Calculated properties

We ran DFT (PBE) on a (112̄0) slab of C₂ScV (R3̄m) (6.1 Å film) and found that its mean distance to the nearest neighbour is 1.985 Å, its distance between the film's outermost nuclei is 4.771 Å and its shortest distance between two atoms is 1.888 Å.
When a sheet of CoPd5I2 (I4/mmm) (1 layer) is calculated with rVV10, the mean distance to the nearest neighbour is 2.756 Å, the height between the outermost atoms is 7.662 Å and the lattice constant a is 4.029 Å.
When the (100) surface of K4OI2 (I4/mmm) (8.0 Å film) is calculated with DFT (PBE), the mean distance to the nearest neighbour is 2.896 Å, the distance between the film's outermost nuclei is 5.707 Å and the shortest distance between two atoms is 2.583 Å.
When a free-standing 2D crystal of ordered TiS₀.₅Te₁.₂₅Se₀.₂₅ is calculated with DFT-LDA, the mean distance to the nearest neighbour is 2.533 Å, the height between the outermost atoms is 3.701 Å, the lattice constant b is 12.10 Å, the mean distance from Se to its 3 nearest neighbours is 2.492 Å and the mean distance from Te to its 3 nearest neighbours is 2.734 Å.
We ran PBE+D3(BJ) on a free-standing 2D crystal of S₄TaW (Cm) (3 layers) and found that its mean distance to the nearest neighbour is 2.423 Å, its height between the outermost atoms is 15.02 Å and its mean spacing of the layers is 5.932 Å.
When a free-standing 2D crystal of AsIRh (P3m1) (1 layer) is calculated with PBE+D3(BJ), the mean distance to the nearest neighbour is 2.560 Å, the height between the outermost atoms is 2.859 Å and the lattice constant a is 3.781 Å.
We ran DFT (PBE) on the (11-20) surface of rhombohedral Bi (R-3m) (11.5 Å film) and found that its mean distance to the nearest neighbour is 3.007 Å, its distance between the film's outermost nuclei is 8.799 Å and its shortest distance between two atoms is 2.933 Å.
When a sheet of TiPtSe2Te2 (Cm) (1 layer) is calculated with r2SCAN+D3(BJ), the mean distance to the nearest neighbour is 2.544 Å, the height between the outermost atoms is 3.334 Å, the lattice constant a is 3.731 Å and the lattice constant b is 6.250 Å.
We ran rev-vdW-DF2 on a free-standing 2D crystal of InSbSeTe₂ (R3m) (3 layers) and found that its mean distance to the nearest neighbour is 2.949 Å, its height between the outermost atoms is 26.52 Å and its mean spacing of the layers is 9.838 Å.
When a (100) slab of Co₂HfSi₂ (I4/mmm) (3.7 Å film) is calculated with DFT (PBEsol), the mean distance to the nearest neighbour is 2.303 Å, the distance between the film's outermost nuclei is 2.495 Å and the shortest distance between two atoms is 2.207 Å.
When a (100) slab of FeNi (C2/m) (4.1 Å film) is calculated with DFT (PBE), the mean distance to the nearest neighbour is 2.418 Å, the distance between the film's outermost nuclei is 2.026 Å and the shortest distance between two atoms is 2.407 Å.
When a (112̄0) slab of NaSSbSe (R3m) (10.2 Å film) is calculated with DFT (PBE), the mean distance to the nearest neighbour is 2.626 Å, the distance between the film's outermost nuclei is 8.197 Å and the shortest distance between two atoms is 2.428 Å.
When a (112̄0) slab of ordered Hg₀.₅Zn₀.₅Se (P3m1) (6.2 Å film) is calculated with r2SCAN meta-GGA, the mean distance to the nearest neighbour is 2.462 Å, the distance between the film's outermost nuclei is 4.702 Å and the shortest distance between two atoms is 2.384 Å.
When a (0001) film of Pb3Sn (about 11 Å thick, with In for the outermost Pb) is calculated with DFT (PBEsol), the mean distance to the nearest neighbour is 3.342 Å, the height between the outermost atoms is 8.250 Å and the distance from a replaced site to the nearest atom of the rest of the film is 3.375 Å.
When a (100) slab of Al₄CuIr (I422) (6.1 Å film) is calculated with DFT (PBE), the mean distance to the nearest neighbour is 2.474 Å, the distance between the film's outermost nuclei is 5.069 Å and the shortest distance between two atoms is 2.448 Å.
We ran DFT (PBEsol) on a slab model of the (001) surface of Ba₂CuO₃ (about 13 Å thick (on the ordered crystal's own axes), with Sr for the outermost Ba) and found that its mean distance to the nearest neighbour is 2.154 Å, its height between the outermost atoms is 10.23 Å and its distance from a replaced site to the nearest atom of the rest of the film is 2.534 Å.
We ran DFT (PBE) on the (010) surface of In2Sb2SeTe5 (Cm) (6.4 Å film) and found that its mean distance to the nearest neighbour is 2.754 Å, its distance between the film's outermost nuclei is 4.967 Å and its shortest distance between two atoms is 2.492 Å.
We ran PBE+D3(BJ) on a free-standing 2D crystal of 3R-MoSSe (R3m) (4 layers) and found that its mean distance to the nearest neighbour is 2.446 Å, its height between the outermost atoms is 21.87 Å and its mean spacing of the layers is 6.209 Å.
When a (110) slab of Ag₂AuTi (P4/mmm) (9.5 Å film) is calculated with DFT (PBEsol), the mean distance to the nearest neighbour is 2.801 Å, the distance between the film's outermost nuclei is 7.698 Å and the shortest distance between two atoms is 2.791 Å.
We ran DFT (PBE) on a (110) slab of Co₃Mn (Pmmm) (6.1 Å film) and found that its mean distance to the nearest neighbour is 2.435 Å, its distance between the film's outermost nuclei is 4.913 Å and its shortest distance between two atoms is 2.404 Å.
When a (100) slab of Bi₂OSr₄ (I4/mmm) (5.1 Å film) is calculated with DFT (PBE), the mean distance to the nearest neighbour is 2.840 Å, the distance between the film's outermost nuclei is 3.370 Å and the shortest distance between two atoms is 2.486 Å.
When a (100) slab of Al₂BP₃ (I4̄m2) (5.4 Å film) is calculated with DFT (PBEsol), the mean distance to the nearest neighbour is 2.170 Å, the distance between the film's outermost nuclei is 4.274 Å and the shortest distance between two atoms is 1.940 Å.
We ran DFT (PBEsol) on a (100) slab of GeSiW (I4mm) (4.9 Å film) and found that its mean distance to the nearest neighbour is 2.511 Å, its distance between the film's outermost nuclei is 3.571 Å and its shortest distance between two atoms is 2.413 Å.
We ran DFT (PBE) on a (010) slab of AuCuIn₈ (C222) (6.1 Å film) and found that its mean distance to the nearest neighbour is 2.797 Å, its distance between the film's outermost nuclei is 3.126 Å and its shortest distance between two atoms is 2.776 Å.